Simulation summary

With r2SCAN, we obtain for VWMnCo9 (R3m, No. 160) a magnetization M of 1.09 μ_B/atom.

With r2SCAN with spin–orbit coupling, we obtain for C6H8N4 (Pna21) a spin-orbit-induced spin splitting in the valence band of 0.00 meV and a spin-orbit-induced spin splitting in the conduction band of 0.00 meV.

Calculations on Zr4CuN2 (Cmcm, No. 63) with r2SCAN yield a distance between the nearest zirconium and nitrogen atoms of 2.26 Å and a distance between the nearest zirconium and copper atoms of 2.66 Å.

Calculations on MgZrAs (P4/nmm, No. 129) with r2SCAN yield a V_zz at the Mg nucleus of 0.63 ×10²¹ V/m², a Mg-site field-gradient asymmetry parameter of 0.00, a magnitude of e²qQ/h at the Mg site of 3.04 MHz, a position of the highest-frequency peak in the magnesium NQR spectrum of 0.911 MHz, a V_zz at the Zr nucleus of -4.75 ×10²¹ V/m² and a Zr-site field-gradient asymmetry parameter of 0.00.